Computed values

InBiSb4Se6Te3, atomically thin sheet, +1.2% in-plane biaxial strain / GGA-PBEsol / average nearest-neighbor distance: 2.834 Å / distance between the outermost atomic planes: 7.075 Å / shortest bond length from In to its first coordination sphere: 2.712 Å / longest center-to-vertex distance in the In coordination polyhedron: 2.717 Å
monoclinic In2GaAlAs4 (Cm, no. 8), same cell size and shape as In2GaAlP4 / GGA-PBEsol / average nearest-neighbor distance: 2.409 Å / mean bond length between the As site and its 4 nearest neighbours: 2.456 Å
orthorhombic CoPtCu2 (Cmmm, no. 65), same cell size and shape as CoNiCu2 / GGA-PBE / average nearest-neighbor distance: 2.483 Å / mean bond length between the Pt site and its 12 nearest neighbours: 2.531 Å
orthorhombic Pb3ZrTi2O9 (Cmm2, no. 35), +4.5% [010]/[100] shear strain / GGA-PBE / average nearest-neighbor distance: 2.015 Å / shortest bond length from Pb to its first coordination sphere: 2.473 Å / longest center-to-vertex distance in the Pb coordination polyhedron: 2.906 Å
trigonal InGa3Se3S (P3m1, no. 156), +1.5% [11-20]/[0001] shear strain / PBE+D3(BJ) / average nearest-neighbor distance: 2.488 Å / shortest bond length from Se to its first coordination sphere: 2.485 Å / longest center-to-vertex distance in the Se coordination polyhedron: 2.607 Å
monoclinic Ru2Ni (C2/m, no. 12), biaxially strained by -1.5% in the (001) plane, cell otherwise fixed / GGA-PBEsol / average nearest-neighbor distance: 2.512 Å / shortest bond length from Ru to its first coordination sphere: 2.514 Å / longest center-to-vertex distance in the Ru coordination polyhedron: 2.622 Å
Mg2Cd2I5Cl3, atomically thin sheet, +2% in-plane biaxial strain / GGA-PBEsol / average nearest-neighbor distance: 2.750 Å / distance between the outermost atomic planes: 3.479 Å / shortest bond length from Cd to its first coordination sphere: 2.779 Å / longest center-to-vertex distance in the Cd coordination polyhedron: 2.934 Å
ZrSe2, sheet / DFT-LDA / average nearest-neighbor distance: 2.659 Å / distance between the outermost atomic planes: 3.146 Å / unit-cell edge length a: 3.713 Å / mean bond length between the Se site and its 3 nearest neighbours: 2.659 Å
orthorhombic BaSrRu2O6 (Imm2, no. 44), +4.5% [001]/[100] shear strain / GGA-PBE / average nearest-neighbor distance: 2.132 Å / shortest bond length from O to its first coordination sphere: 1.982 Å / longest center-to-vertex distance in the O coordination polyhedron: 2.061 Å
Pd3Mn (Pm-3m), on the lattice of Ni3Mn / GGA-PBE / average nearest-neighbor distance: 2.521 Å / mean bond length between the Pd site and its 12 nearest neighbours: 2.521 Å
Sc2SeTe2, atomically thin sheet / GGA-PBEsol / average nearest-neighbor distance: 2.765 Å / distance between the outermost atomic planes: 6.653 Å / unit-cell edge length a: 4.003 Å / mean bond length between the Sc site and its 6 nearest neighbours: 2.858 Å
hexagonal Ru5Ir (P-6m2, no. 187), [1-100] axis strained by +2.4%, remaining dimensions unchanged / GGA-PBEsol / average nearest-neighbor distance: 2.633 Å / shortest bond length from Ru to its first coordination sphere: 2.619 Å / longest center-to-vertex distance in the Ru coordination polyhedron: 2.745 Å
tantalum diselenide, atomically thin sheet / GGA-PBEsol / average nearest-neighbor distance: 2.585 Å / distance between the outermost atomic planes: 3.313 Å / unit-cell edge length a: 3.437 Å / mean bond length between the Ta site and its 6 nearest neighbours: 2.585 Å
orthorhombic NbWMo3 (Fmm2, no. 42), biaxially strained by +2% in the (001) plane, cell otherwise fixed / GGA-PBEsol / average nearest-neighbor distance: 2.734 Å / shortest bond length from Mo to its first coordination sphere: 2.717 Å / longest center-to-vertex distance in the Mo coordination polyhedron: 3.236 Å
orthorhombic TaNbB2 (Amm2, no. 38), +1.5% [001]/[100] shear strain / GGA-PBEsol / average nearest-neighbor distance: 2.124 Å / shortest bond length from Nb to its first coordination sphere: 2.383 Å / longest center-to-vertex distance in the Nb coordination polyhedron: 2.557 Å
tetragonal CaMnSe3 (I4/m, no. 87), (110) plane strained biaxially by +0.75% / GGA-PBE (remark: not the ground state; doubtful: the cell's symmetry or starting geometry may have kept it from a lower structure) / average nearest-neighbor distance: 2.634 Å / shortest bond length from Mn to its first coordination sphere: 2.401 Å / longest center-to-vertex distance in the Mn coordination polyhedron: 2.421 Å
cubic TiAu (Pm-3m, no. 221), same cell size and shape as TiZn / GGA-PBE / average nearest-neighbor distance: 2.724 Å / mean bond length between the Au site and its 8 nearest neighbours: 2.724 Å
orthorhombic Ga2SbP2As (Imm2, no. 44), same cell size and shape as Ga2AlP2As / GGA-PBEsol / average nearest-neighbor distance: 2.332 Å / mean bond length between the Sb site and its 4 nearest neighbours: 2.658 Å
CrTaO4 (I41md), +2.4% biaxial strain in the (110) plane, other dimensions held / GGA-PBEsol / average nearest-neighbor distance: 1.971 Å / shortest bond length from Ta to its first coordination sphere: 1.941 Å / longest center-to-vertex distance in the Ta coordination polyhedron: 2.053 Å
trigonal In2Al4N5P (P3m1, no. 156), biaxially strained by +1% in the (0001) plane, cell otherwise fixed / GGA-PBEsol / average nearest-neighbor distance: 1.965 Å / shortest bond length from Al to its first coordination sphere: 1.873 Å / longest center-to-vertex distance in the Al coordination polyhedron: 2.028 Å
orthorhombic TiPdSi2 (Pmn21, no. 31), [001] axis strained by +1%, remaining dimensions unchanged / GGA-PBEsol / average nearest-neighbor distance: 2.531 Å / shortest bond length from Si to its first coordination sphere: 2.510 Å / longest center-to-vertex distance in the Si coordination polyhedron: 3.238 Å
VTaCSi (R3m), +2.4% biaxial strain in the (0001) plane, other dimensions held / GGA-PBE / average nearest-neighbor distance: 2.262 Å / shortest bond length from Ta to its first coordination sphere: 2.190 Å / longest center-to-vertex distance in the Ta coordination polyhedron: 2.190 Å
trigonal Fe2Co7Ni (P3m1, no. 156), biaxially strained by +4.5% in the (0001) plane, cell otherwise fixed / GGA-PBE / average nearest-neighbor distance: 2.512 Å / shortest bond length from Ni to its first coordination sphere: 2.530 Å / longest center-to-vertex distance in the Ni coordination polyhedron: 2.603 Å
orthorhombic In3AlP3As (Amm2, no. 38), same cell size and shape as In3AlP3Sb / GGA-PBE / average nearest-neighbor distance: 2.680 Å / mean bond length between the As site and its 6 nearest neighbours: 2.871 Å
α-manganese telluride (P63/mmc, no. 194), biaxially strained by -3% in the (0001) plane, cell otherwise fixed / GGA-PBE (remark: doubtful) / average nearest-neighbor distance: 2.820 Å / shortest bond length from Te to its first coordination sphere: 2.820 Å / longest center-to-vertex distance in the Te coordination polyhedron: 2.820 Å
VSSe, sheet / r²SCAN / average nearest-neighbor distance: 2.403 Å / distance between the outermost atomic planes: 3.185 Å / unit-cell edge length a: 3.264 Å / lattice constant b: 5.654 Å / mean bond length between the V site and its 6 nearest neighbours: 2.429 Å
tetragonal Mo2Ga5 (P4/mbm, no. 127), +5.4% [100]/[001] shear strain / GGA-PBE / average nearest-neighbor distance: 2.687 Å / shortest bond length from Mo to its first coordination sphere: 2.658 Å / longest center-to-vertex distance in the Mo coordination polyhedron: 2.870 Å
tetragonal CoIn3 (P42/mnm, no. 136), same cell size and shape as RhIn3 / DFT-LDA / average nearest-neighbor distance: 2.626 Å / mean bond length between the Co site and its 9 nearest neighbours: 2.714 Å
tetragonal CdSnSe2 (P4mm, no. 99), same cell size and shape as CdSnS2 / rev-vdW-DF2 / average nearest-neighbor distance: 2.776 Å / mean bond length between the Se site and its 4 nearest neighbours: 2.815 Å
Cd2Hg2SeTe3 (Cm), +2.25% shear strain between [100] and [010] / GGA-PBE / average nearest-neighbor distance: 2.791 Å / shortest bond length from Hg to its first coordination sphere: 2.770 Å / longest center-to-vertex distance in the Hg coordination polyhedron: 2.866 Å
trigonal GaScN2 (P3m1, no. 156), same cell size and shape as GaAlN2 / GGA-PBEsol / average nearest-neighbor distance: 1.888 Å / mean bond length between the Sc site and its 4 nearest neighbours: 1.962 Å
triclinic Mg4Ge2SnSiN8 (P1, no. 1), +1.5% [001]/[100] shear strain / GGA-PBE / average nearest-neighbor distance: 1.904 Å / shortest bond length from N to its first coordination sphere: 1.771 Å / longest center-to-vertex distance in the N coordination polyhedron: 2.174 Å